Calculated properties

| crystal | symmetry | system | expt. | theory | remark | result |
|---|---|---|---|---|---|---|
| iron trigallide | P4_2/mnm | - | - | hybrid DFT (HSE06) | - | computed least direct gap 1.54 eV; computed band gap with spin-orbit coupling 0.96 eV |
| Sc17Ir6MoO36 | P1 | - | - | DFT (r2SCAN) | - | bulk modulus 198 GPa |
| LiCd2InS4 | Cm | - | - | hybrid DFT (HSE06) | - | net magnetic moment 0.00 μB/atom |
| Mn2B3 | Cmcm | (131) surface | - | RPBE | - | adsorption energy of H by RPBE -0.43 eV; adsorption energy of OH by RPBE -0.55 eV; adsorption energy of H less that of OH by RPBE 0.12 eV |
| RuTe7Se32(010) | P1 | - | - | r2SCAN+rVV10 | perhaps lowered by a distortion | surface energy 0.21 J/m2 |
| ordered GaAs0.25P0.75 | Amm2 | - | GaAs0.25P0.75 (alloy, F-43m): band gap = 2.12 eV (300 K, indirect, single-crystal epitaxial film, optical measurement) | hybrid DFT (HSE06) | - | computed band gap 2.01 eV |
| Ga2Al3O8 | C2/m | - | - | DFT (r2SCAN) | - | largest atomic moment 0.17 μB; magnetisation 0.09 T; size of the spin polarisation at Fermi level 100 %; lead of parallel spins over the best other order 5 meV per magnetic atom |
| TaNbO5 | Pnma | - | - | hybrid DFT (HSE06) | - | computed least direct gap 3.94 eV |
| lithium cobalt arsenate(010) | Pnma | - | - | r2SCAN+rVV10 | - | semilocal ionisation energy 5.24 eV; semilocal electron affinity 3.58 eV |
| Fe2Co5 | C2/m | - | - | DFT (r2SCAN) | - | elongation of the equilibrium shape 1.01; flatness of the equilibrium shape 1.025; mean surface energy of the equilibrium shape 2.63 J/m²; formation energy of a 5 nm particle 0.119 eV per atom; sphericity of the equilibrium shape 0.94 |
| Sr2Hf7O16 | R-3 | - | - | G0W0 with the Bethe-Salpeter equation (from r2SCAN) | estimated for the indirect exciton, with the direct one at 6.13 eV | computed optical gap by G0W0 and the Bethe-Salpeter equation 5.92 eV |
| Co2Al5 | P63/mmc | - | - | r2SCAN, from the Fermi surface | - | mean plasma frequency 2.26 eV |
| Dy2MgCo2 | Immm | - | - | DFT (r2SCAN) | 4f moments left out | largest atomic moment 1.20 μB; magnetisation 0.00 T; size of the spin polarisation at Fermi level 0.00 %; lead of parallel spins over the best other order -70 meV per magnetic atom |
| ZnSiBiSb(11-26) | R3m | - | - | r2SCAN+rVV10 | - | surface energy 0.49 J/m2 |
| Cd2ZnSe3 | Imm2 | - | - | r2SCAN+rVV10 | - | shear modulus 18 GPa; Young's modulus 50 GPa |
| ZrFe6Ge6 | P6/mmm | - | - | DFT (r2SCAN) | - | energy of the cheapest swap of two unlike atoms 2.65 eV |
| silver | Im-3m | no spin | - | DFT (r2SCAN) | - | formation energy 0.03 eV/atom |
| ZrCuSiAs(102) | P4/nmm | - | - | r2SCAN+rVV10 | - | work function 4.24 eV |
| Rb4BiSb(IO3)10 | C2 | - | - | r2SCANh | - | computed least direct gap 4.00 eV; computed band gap with spin-orbit coupling 3.75 eV; density 4.97 g/cm³; energy above competing phases 21 meV/atom |
| TiSi2O6 | C2/c | - | - | r2SCAN+rVV10 | - | volume 11.5 Å³/atom |
| Hf4C3N | R-3m | (01-18) surface | - | DFT-PBEsol | - | surface energy 1.87 J/m2 |
| InGeTe2 | R-3m | - | - | r2SCAN+rVV10 | - | formation energy -0.19 eV/atom |
| VTeSe | R3m | - | - | r2SCAN+rVV10 | the magnetic order is undecided | net magnetic moment 0.33 μB/atom |
| Hg2CdZnS4 | I-42m | - | - | HSEsol | - | computed band gap 1.32 eV |
| Ga3GeCN3 | Pm | - | - | hybrid DFT (HSE06) | - | volume 11.5 Å³/atom |
| chalcopyrite-type zinc tin phosphide | - | - | - | DFT (r2SCAN) | - | binding energy of a hydrogen-like donor 8.5 meV; orbital radius of a hydrogen-like donor 66.5 Å; static permittivity that screens a point charge 12.8 |
| Mg15Hf48FeN16 | Fmm2 | - | - | DFT-PBEsol | - | formation energy -0.73 eV/atom |
| Th2Si3 | P6/mmm | (0001) surface | - | DFT (r2SCAN) | on the Th side of (0001), next to Th | energy of H2's fragments side by side in r2SCAN -2.10 eV |
| YHg(110) | Pm-3m | - | - | r2SCAN+rVV10 | - | work function 3.70 eV |
| Sc4Ni3Ir | Pmmm | - | - | DFT (r2SCAN) | - | density 7.16 g/cm³; energy above competing phases 9 meV/atom; cohesive energy 5.29 eV/atom; states at Fermi level 0.59 per eV per atom |
| AgCdGaTe3 | Cm | - | - | HSE06+D3 | - | computed band gap 0.84 eV |
| Nb5Se4 | I4/m | (110) surface | - | DFT (r2SCAN) | - | surface energy 0.60 J/m2 |